crystal	symmetry	case	theory	remark	result
clean NiAl(110) surface	-	O atom (bonded to C) of intact adsorbed CO, coverage 1.08 per nm²	PBEsol ΔSCF on r²SCAN+rVV10 geometries	its lab check passed, but had no case like this	core-level O 1s binding energy (from the Fermi level, calibrated to one measured line) 532.44 eV
Mg2Ir5B2As	P4/mbm	r2SCAN structure	LAK + Boltzmann transport with a constant relaxation time	the same calculation in r2SCAN missed its lab check on Hall coefficients for a constant mean free path; may not be converged; so anisotropic that a polycrystal's value can lie far from the mean	ordinary weak-field Hall coefficient at 295 K (negative if electron-like) (field along a) 1.02 ×10⁻¹⁰ m³/C; ordinary weak-field Hall coefficient at 295 K (negative if electron-like) (field along c) -6.22 ×10⁻¹⁰ m³/C; ordinary weak-field Hall coefficient at 295 K (negative if electron-like) (averaged over directions) -1.39 ×10⁻¹⁰ m³/C
an isolated pair of neutral Ar and Nb atoms	-	lowest electronic state found, spin-unrestricted	scalar-relativistic CCSD(T)	unlike r2SCAN's	net number of unpaired spins (0.5 Å apart) 1; net number of unpaired spins (1.2 Å apart) 1; net number of unpaired spins (1.4 Å apart) 3; net number of unpaired spins (1.5 Å apart) 3; net number of unpaired spins (1.6 Å apart) 3
amorphous InGaZnO4 of low density (5.53 g/cm³)	-	Ga atom (bonded to 4 O; 2.71 Å from the defect) at an O vacancy holding two H (charge +2; as one H on metal and a hydroxyl; the missing O was bonded to 1 In, 1 Ga and 1 Zn; nearest metals Zn at 1.9 Å, In at 2.1 Å, Ga at 2.7 Å, Zn at 3.4 Å and Zn at 3.4 Å)	DFT-r2SCAN	not checked against measurements; a learned potential made the glass; without the cell's charged background, about 0.2 eV higher per unit of positive charge; with the core hole its sign may differ	initial-state Ga 1s binding-energy shift (relative to its element's mean in the defect-free film) 0.49 eV; initial-state Ga 1s binding-energy shift (relative to the same atom without the defect) 0.45 eV
zinc-blende GaAs	F-43m	W on Ga's site, with the pure elements as reservoirs	DFT-HSE06	a hybrid suits this metal reservoir poorly; not checked against measurements	formation energy with Fermi level in mid gap 3.57 eV; most stable charge with Fermi level in mid gap 1 e; formation energy with Fermi level at valence band top (charge +1) 2.89 eV; formation energy with Fermi level at valence band top (charge 0) 3.79 eV; formation energy with Fermi level at valence band top (charge -1) 5.10 eV
(2×2)-O/Ru(0001) (0.25 ML, hcp hollow)	-	Si atom (in H4NSi3; bonded to H and N, and to O and 2 Ru of the surface; one of 2 alike) of reacted trisilylamine (split into H4NSi3 (on O and Ru) and 5 × H (on Ru)), coverage 0.99 per nm²	PBEsol ΔSCF on r²SCAN+rVV10 geometries	its lab check passed, but had no case like this; other products may be lower	core-level Si 2p3/2 binding energy (from the Fermi level, calibrated to one measured line) 100.94 eV
amorphous SiO2 with 4.1 OH/nm²	-	reaction O-H* + Mo(cht)(CO)3 → O-Mo(CO)3(cht·H)* (Mo(cht)(CO)3 = tricarbonyl(cycloheptatriene)molybdenum) at a full inhibitor layer of butylphosphonic acid (bound by BuPO3H2 + OH* → PC4H10O3* + H2O; 3.4 per nm²), 1.45 nm² cell	HSE06-D3(BJ)//r²SCAN+rVV10	not checked against measurements; an unconfirmed saddle; one patch of a glass that a learned potential made; the slab has a lower form	transition-state energy (relative to the separated reactants) 2.30 eV; activation barrier (from the adsorbed state) 3.08 eV; shift of the transition-state energy by the inhibitor (inhibited less uninhibited surface, each at its best site) 2.33 eV
Mo	Im-3m, no. 229	step along [001] on the (110) surface, unreconstructed, one layer high, from the vicinal (310) surface with terraces 4.4 Å wide	DFT-PBEsol	-	lowering of the step energy by relaxation (per period) 244 meV; number of missing neighbours per period (within 3.25 Å, beyond the terraces') 2; step period 3.13 Å; step height 2.21 Å